Computed values

According to HSE, Sr2Pd3O8 (C2/m) has a theoretical band gap of 2.6 eV.

At the HSE level, C4H6N2O (C2/c) shows a theoretical band gap of 5.8 eV.

According to r²SCAN, Ba2In3Ga4Ge (P-4m2) has a theoretical band gap of 0.0 eV.

At the HSE level, CdAl4O7 (C2/c) shows a theoretical band gap of 4.9 eV.

At the HSE level, Sr2UZrO6 (P21/c) shows a theoretical band gap of 2.8 eV.

At the HSE level, ordered AgI0.5Br0.25Cl0.25 (I-42m) shows a theoretical band gap of 2.5 eV.

According to HSE, C14H12N2O6Zn (C2/c) has a theoretical band gap of 3.1 eV.

At the r²SCAN level, Mo15Se19 (P63/m) shows a theoretical band gap of 0.0 eV.

At the HSE level, MnPtPaO6 (C2/c) shows a theoretical band gap of 1.9 eV.

According to r²SCAN, CuGeF6 (P21/c) has a theoretical band gap of 1.2 eV.

At the r²SCAN level, HfPt2Zn2 (Fddd) shows a theoretical band gap of 0.0 eV.

According to HSE, VClF (C2/m) has a theoretical band gap of 4.3 eV.

According to HSE, HgInS (C2/m) has a theoretical band gap of 1.1 eV.

At the r²SCAN level, Ag3Mo2O8 (Cmce) shows a theoretical band gap of 0.0 eV.

At the HSE level, Sr2BiRuO6 (P21/c) shows a theoretical band gap of 1.3 eV.

According to r²SCAN, KCuP2S5 (P21/c) has a theoretical band gap of 2.1 eV.